Q: What does PBEsol give for tetragonal CdSnWO6(100) surface (space group P42nm, No. 102) (4.8 Å film)?
A: The surface energy is 0.81 J/m2.